Computed values

At the r²SCAN+rVV10 level, O incorporated on the S sublattice in stibnite Sb₂S₃ [Pnma] (substitutional on Wyckoff letter c (multiplicity 4), antimony coordination number 3, mean neighbour distance 2.63 Å) shows a QTAIM charge of the O atom with the defect in the 0 charge state of -1.24 e and a QTAIM charge of the O atom with the defect in the -2 charge state of -1.25 e.